DFT results

LDA on r2SCAN+rVV10 geometries gives a wurtzite AlN(0001) capacitor with shorted RhAl(110) electrodes (8 cation planes thick, CsCl-type RhAl strained to fit the film, abrupt single-domain model, polarized from bottom to top, with one N vacancy in the outermost layer at the bottom interface, one per 83 Å², neutral cell) (remark: not checked against measurements; the electrode is strained by up to 6.4%; an electrode reconstructed) a vacancy creation energy referred to N₂ at 0 K, with no correction of 2.61 eV.
HSE06 on r2SCAN+rVV10 geometries gives Ti-doped monoclinic ZrO₂ (P21/c) with 12.5% of cation sites substituted (clamped to the polar phase's (111) plane at 0% biaxial strain, in its own lowest orientation, one quasi-random Zr28Ti4O64 cell) (remark: not checked against measurements; the monoclinic phase is strongly distorted) a HOMO energy relative to the polar Pca2_1 film, anion-aligned of -0.15 eV and a conduction band minimum relative to that of the polar Pca21 film (aligned at the anions) of 0.11 eV.
HSE06 on r2SCAN geometries predicts that an H atom (neighbours Ga at 1.69 Å (which has 4 O), In at 2.01 Å (5 O); nearest O at 2.37 and 2.47 Å) at interstitial H (charge -1; as H on metal; nearest metals Ga at 1.7 Å, In at 2.0 Å, Ga at 2.6 Å, In at 3.6 Å and Ga at 3.7 Å) in amorphous In-Ga oxide (In:Ga = 3:1) (remark: such values missed their lab check, which had only other elements; a learned potential made the glass; usually not the lowest form at this charge) has a ²H quadrupole coupling C_Q (eQV_zz/h) of 0.050 MHz and a ηQ of 0.40.
HSE06 on r2SCAN geometries predicts that an In atom (bonded to 6 O at 2.04 to 2.38 Å) in amorphous indium gallium zinc oxide with an atomic ratio of In:Ga:Zn = 4:1:1 (defect-free, quenched sample 6) (remark: such values missed their lab check, which had only other elements; a learned potential made the glass) has a ¹¹⁵In quadrupolar coupling constant C_Q of -372 MHz.